First-principles data

transition-state theory on optB88-vdW//r2SCAN+rVV10 gives tetrakis(dimethylamido)hafnium adsorbed on a full inhibitor layer of (3-aminopropyl)triethoxysilane (bound by APTES + H* → SiC7H18NO2* + C2H6O; 1.7 per nm²), less one molecule per cell, on a-HfO2 slab with 6.7 surface OH per nm² (in-plane cell area 1.19 nm²) (remark: not checked against measurements; one patch of a glass that a learned potential made; the reference layer relaxed to a lower form; with estimated vibrations) an Arrhenius activation energy Ea,des for desorption of the intact molecule, T = 250 °C of 1.60 eV, a common logarithm of k_des in s⁻¹ for the molecularly adsorbed species leaving intact at 150 °C of 3.2, a common logarithm of k_des in s⁻¹ for the molecularly adsorbed species leaving intact at 250 °C of 6.9 and a common logarithm of k_des in s⁻¹ for the molecularly adsorbed species leaving intact at 350 °C of 9.3.
transition-state theory on optB88-vdW//r2SCAN+rVV10 gives tetrakis(dimethylamido)hafnium adsorbed on a full inhibitor layer of dichlorodimethylsilane (bound by SiMe2Cl2 → SiC2H6* + 2 Cl*; 2.0 per nm²) on bare W(110) (1.48 nm² cell) (remark: not checked against measurements; the inhibitors move aside, over an unknown barrier; with estimated vibrations) an Arrhenius activation energy Ea,des for desorption of the intact molecule, T = 250 °C of 0.80 eV, a common logarithm of k_des in s⁻¹ for the molecularly adsorbed species leaving intact at 150 °C of 9.5, a common logarithm of k_des in s⁻¹ for the molecularly adsorbed species leaving intact at 250 °C of 11.4 and a common logarithm of k_des in s⁻¹ for the molecularly adsorbed species leaving intact at 350 °C of 12.6.